First-principles data

SnHg2S3 [Immm] by PBEsol → density of states within about 0.2 eV of the Fermi level 0.264 states/eV per atom
GaGe2SbTe5 [P3m1], -1.5% biaxial strain parallel to (0001) by PBE → density of states within about 0.2 eV of the Fermi level 0.345 states/eV per atom
PbSiCSn [P3m1] by PBE → density of states within about 0.2 eV of the Fermi level 0.327 states/eV per atom
dhcp Al [P63/mmc] by PBE → density of states within about 0.2 eV of the Fermi level 0.406 states/eV per atom, mean Fermi velocity 13.03 10⁵ m/s